DFT results

| crystal | symmetry | method | remark | net magnetization [μB/atom] |
|---|---|---|---|---|
| V₂Si₄O₁₃ | P1 | r2SCAN meta-GGA | - | 0.00 |
| Li₆BaCa₃P₂N₈ | P2₁/c | r2SCAN meta-GGA | - | 0.00 |
| HfSiSe | P-3m1 | r²SCAN+rVV10 | - | 0.00 |
| Sn12Ge11SeO48 | P2/m | B3LYP | - | 0.00 |
| KPd₄As₂ | R3̄m | r2SCAN meta-GGA | - | 0.00 |
| In2Se3 | R3m | rev-vdW-DF2 | - | 0.00 |
| La3Mg2Ag4As6 | P31m | r2SCAN meta-GGA | - | 0.00 |
| NaSrWReO₈ | I4̄ | r2SCAN meta-GGA | - | 0.00 |
| Ag16Cd7TcSi8Te8Se24 | Cm | r2SCAN meta-GGA | - | 0.00 |
| GaCrSiO₅ | P1̄ | r2SCAN meta-GGA | - | 0.00 |
| Cs₃Hf₁₂N₁₆ | R32 | r²SCAN+rVV10 | - | 0.00 |
| CsSc₁₆Te₂₀ | C2/m | r²SCAN+rVV10 | the magnetic order is undecided | 0.00 |